formula	system	method	remark	energetically favored charge state with the Fermi level at the top of the valence band of amorphous InGaZnO4 [e]	stable charge state at the CBM of amorphous InGaZnO4 [e]
complex of one oxygen vacancy and added NH near the boundary between an amorphous SiO2 film and the underlying amorphous InGaZnO4 (atomistic model 2)	0.5 Å from interface 2 on the amorphous InGaZnO4 side	r2SCAN meta-GGA	one site in one model; shallow levels aren't counted; the passivant doesn't stay bonded at the defect	1	0.00